First-principles data

We ran SevenNet-0 (machine-learned potential) on EuNb2O6 (P4/mmm) (uniaxially strained by -1% along [001]) and found that its elastic strain energy is 1.283 meV per atom and its longitudinal stress in uniaxial tension (+) or compression (−) is -2.940 GPa.

When Zn2AsBr (R3m) (+1.5% shear deformation between [0001] and [1-100]) is calculated with PET-OMat-S (machine-learned potential) (remark: doubtful: it relaxed to a cell whose proportions differ from the given one's by over 8%), the elastic strain energy is 0.731 meV per atom and the shearing stress (τ) is 0.006 GPa.

When vacancy-ordered double perovskite cesium tin(IV) chloride (+2.4% [001] uniaxial strain, lateral dimensions fixed) is calculated with DFT-LDA, the elastic strain energy is 1.354 meV per atom and the longitudinal stress in uniaxial tension (+) or compression (−) is 0.625 GPa.

When Mg2In2O5 (P6_3/mmc) ((11-20) biaxial strain, ε = -1%) is calculated with r²SCAN, the elastic strain energy is 1.610 meV per atom and the average in-plane stress (tensile positive) is -1.782 GPa.

We ran GGA-PBE on gallium(III) arsenide (+2.25% shear deformation between [110] and [001]) and found that its elastic strain energy is 1.914 meV per atom and its shearing stress (τ) is 1.136 GPa.

When Fe3Co6InAl2 (Immm) ((001) biaxial strain, ε = -3.6%) is calculated with MACE-MPA-0 (machine-learned potential), the elastic strain energy is 45.49 meV per atom and the average in-plane stress (tensile positive) is -18.10 GPa.

When AgCrSeTe (R3m) (+1.5% biaxial strain in the (0001) plane) is calculated with MS2 (remark: doubtful: it includes the strain energy of another functional's geometry), the elastic strain energy is 0.965 meV per atom.

When Hf7V (P-6m2) ((0001) biaxial strain, ε = +1%) is calculated with PET-OMAD-S (machine-learned potential), the elastic strain energy is 1.939 meV per atom and the average in-plane stress (tensile positive) is 1.515 GPa.